Computed values

| crystal | symmetry | system | method | result |
|---|---|---|---|---|
| Cd3Ga2Ge3C2 | P-6m2, no. 187 | at 3 GPa | MS2 | mean density of states in a window of roughly ±0.2 eV centred on EF 0.426 states/eV per atom |
| Co3PdSi4 | R3, no. 146 | uniaxial ε_[0001] = +1.5%, ε⊥ = 0 | PBE | mean density of states in a window of roughly ±0.2 eV centred on EF 0.445 states/eV per atom; E_strained − E_unstrained 2.537 meV atom⁻¹; uniaxial stress (+ tensile, − compressive) 4.618 GPa |